DFT results

| crystal | case | functional | remark | result |
|---|---|---|---|---|
| hydroxylated monoclinic ZrO2(-111) facet bearing 4.5 bridging OH groups per square nanometer | reaction [C2H3O2]* + Ru(tmm)(CO)3 → [C2H3O2]Ru(tmm)(CO)2* + CO (Ru(tmm)(CO)3 = tricarbonyl(trimethylenemethane)ruthenium) at a full inhibitor layer of acetic acid (bound by AcOH + OH* → C2H3O2* + H2O; 4.5 per nm²), less one molecule per cell,, 1.33 nm² cell, gas at 10 Pa | transition-state theory on r2SCAN+rVV10 | not checked against measurements; an unconfirmed saddle; with estimated vibrations | log10 of the attempt frequency for reaction from the adsorbed state in s⁻¹ at 250 °C 13.2; common logarithm of the forward reaction rate coefficient (per second, from the adsorbed state) at 250 °C -6.0 |
| amorphous TiO2 with 4.1 OH per nm² | reaction MoCl5 → MoCl4* + Cl* at a full inhibitor layer of acetic acid (bound by AcOH + OH* → C2H3O2* + H2O; 4.1 per nm²), less one molecule per cell,, 1.46 nm² cell, gas at 10 Pa | transition-state theory on r2SCAN+rVV10 | not checked against measurements; one patch of a glass that a learned potential made; with estimated vibrations | log10 of the attempt frequency for reaction from the adsorbed state in s⁻¹ at 400 °C 13.2; common logarithm of the forward reaction rate coefficient (per second, from the adsorbed state) at 400 °C 6.3 |
| pristine Mo(110) | reaction HBpin → C6H12BO2* + H* (by C-H scission; HBpin = pinacolborane), 1.12 nm² cell, gas at 10 Pa | transition-state theory on r2SCAN+rVV10 | this method missed its lab check on sticking probabilities; with estimated vibrations | log10 of the attempt frequency for reaction from the adsorbed state in s⁻¹ at 250 °C 13.4; common logarithm of the forward reaction rate coefficient (per second, from the adsorbed state) at 250 °C 7.5 |
| 2×1 reconstruction of the Si0.5Ge0.5 (100) surface terminated with one chlorine per dimerized atom | reaction AsH3 → AsH2* + H*, 1.22 nm² cell, gas at 10 Pa | transition-state theory on r2SCAN+rVV10 | this method missed its lab check on sticking probabilities; one random arrangement of the alloy; with estimated vibrations | log10 of the attempt frequency for reaction from the adsorbed state in s⁻¹ at 250 °C 10.8; common logarithm of the forward reaction rate coefficient (per second, from the adsorbed state) at 250 °C -4.1 |
| Si(100)-(2×1), with one H on each dimer atom | reaction HfCp(OMe)3 → Hf(C5H5)(OMe)2* + OMe* (opening one of the surface's Si-Si bonds; HfCp(OMe)3 = (cyclopentadienyl)trimethoxohafnium), 1.18 nm² cell, gas at 10 Pa | transition-state theory on r2SCAN+rVV10 | this method missed its lab check on sticking probabilities; a lower path may exist; with estimated vibrations | log10 of the attempt frequency for reaction from the adsorbed state in s⁻¹ at 250 °C 11.4; common logarithm of the forward reaction rate coefficient (per second, from the adsorbed state) at 250 °C -9.2 |
| amorphous HfO2 surface with an OH density of 6.7 nm⁻² | reaction O-[C5H13O2Si]* + MoO2Cl2 → O-MoO2Cl* + [C5H13O2Si]Cl* at a full inhibitor layer of trimethoxy(propyl)silane (bound by Si(nPr)(OMe)3 + H* → SiC5H13O2* + CH4O; 2.5 per nm²), less one molecule per cell,, 1.19 nm² cell, gas at 10 Pa | transition-state theory on r2SCAN+rVV10 | not checked against measurements; one patch of a glass that a learned potential made; with estimated vibrations | log10 of the attempt frequency for reaction from the adsorbed state in s⁻¹ at 400 °C 13.2; common logarithm of the forward reaction rate coefficient (per second, from the adsorbed state) at 400 °C 2.0 |
| amorphous SiO2 with 4.1 OH per nm² | reaction Mo(PhEt)2 → Mo(PhEt)* + PhEt (Mo(PhEt)2 = bis(ethylbenzene)molybdenum), 1.45 nm² cell, gas at 10 Pa | transition-state theory on r2SCAN+rVV10 | this method missed its lab check on sticking probabilities; a lower path may exist; from a constrained structure, not a true saddle; one patch of a glass that a learned potential made; the slab has a lower form; with estimated vibrations | log10 of the attempt frequency for reaction from the adsorbed state in s⁻¹ at 250 °C 12.2; common logarithm of the forward reaction rate coefficient (per second, from the adsorbed state) at 250 °C -9.9 |
| bare Ru(0001) | reaction Ti(NMe2)4 → Ti(NMe2)3* + NMe2* (Ti(NMe2)4 = tetrakis(dimethylamido)titanium) at a full inhibitor layer of bis(dimethylamino)dimethylsilane (bound by SiMe2(NMe2)2 → SiC6H17N2* + ½ H2; 1.9 per nm²), less one molecule per cell,, 1.57 nm² cell, gas at 10 Pa | transition-state theory on r2SCAN+rVV10 | not checked against measurements; from a constrained structure, not a true saddle; the inhibitors move aside, over an unknown barrier; the top may be a constrained point on the way into the layer; with estimated vibrations | log10 of the attempt frequency for reaction from the adsorbed state in s⁻¹ at 250 °C 8.5; common logarithm of the forward reaction rate coefficient (per second, from the adsorbed state) at 250 °C 2.4 |
| bare W(110) | reaction BuNH2 → C4H10N* + H* (by N-H scission; BuNH2 = butylamine), 1.13 nm² cell, gas at 10 Pa | transition-state theory on r2SCAN+rVV10 | this method missed its lab check on sticking probabilities; with estimated vibrations | log10 of the attempt frequency for reaction from the adsorbed state in s⁻¹ at 250 °C 12.3; common logarithm of the forward reaction rate coefficient (per second, from the adsorbed state) at 250 °C 4.6 |
| bare Cu(111) | reaction Ru(tmm)(CO)3 → Ru(tmm)(CO)2* + CO* (Ru(tmm)(CO)3 = tricarbonyl(trimethylenemethane)ruthenium) at a full inhibitor layer of hexanethiol (bound by HexSH → C6H13S* + ½ H2; 6.1 per nm²), 1.48 nm² cell, gas at 10 Pa | transition-state theory on r2SCAN+rVV10 | not checked against measurements; a surface atom is drawn up, over an unknown barrier; from a constrained structure, not a true saddle; with estimated vibrations | log10 of the attempt frequency for reaction from the adsorbed state in s⁻¹ at 250 °C 13.0; common logarithm of the forward reaction rate coefficient (per second, from the adsorbed state) at 250 °C -69.2 |
| OH-covered Cu2O(100) (5.6 bridging OH per nm²), a model for native Cu oxide | reaction O-H* + Ru(C6H6)(chd) → O-Ru(C6H6)(chd·H)* (Ru(C6H6)(chd) = (benzene)(1,3-cyclohexadiene)ruthenium), 1.43 nm² cell, gas at 10 Pa | transition-state theory on r2SCAN+rVV10 | this method missed its lab check on sticking probabilities; a lower path may exist; with estimated vibrations | log10 of the attempt frequency for reaction from the adsorbed state in s⁻¹ at 250 °C 11.6; common logarithm of the forward reaction rate coefficient (per second, from the adsorbed state) at 250 °C -1.0 |
| pristine Co(0001) | reaction [C6H17N2Si]* + HfCl4 → Cl* + [C6H17N2Si]HfCl3* at a full inhibitor layer of bis(dimethylamino)dimethylsilane (bound by SiMe2(NMe2)2 → SiC6H17N2* + ½ H2; 0.7 per nm²), 1.47 nm² cell, gas at 10 Pa | transition-state theory on r2SCAN+rVV10 | not checked against measurements; from a constrained structure, not a true saddle; with estimated vibrations | log10 of the attempt frequency for reaction from the adsorbed state in s⁻¹ at 250 °C 13.1; common logarithm of the forward reaction rate coefficient (per second, from the adsorbed state) at 250 °C -4.7 |